Computed values

According to DFT (r2SCAN), Ti2NH [P3m1] has an ε2 at 0.5 eV excluding the intraband (Drude) term of 43, an ε2 at 0.75 eV excluding the intraband (Drude) term of 45, an ε2 at 1 eV excluding the intraband (Drude) term of 39, an ε2 at 1.25 eV excluding the intraband (Drude) term of 30, an ε2 at 1.5 eV excluding the intraband (Drude) term of 25 and an ε2 at 2 eV excluding the intraband (Drude) term of 21.